Na2PbBiCl8 (space group P2/m)
functional: r²SCAN+rVV10
DOS at the Fermi level (SOC included): 0.25 per eV per atom

KNp₂Se₆ (space group #71)
functional: r²SCAN+rVV10
DOS at the Fermi level (SOC included): 0.47 per eV per atom